DFT results

[r²SCAN+SOC] monoclinic As7SbSc10Se2 (space group Pm) (remark: doubtful: it includes the strain energy of another functional's geometry): excess enthalpy over a mechanical mixture of I4/m Sc5Sb4Se and I4/m Sc5As4Se = 13.89 meV per atom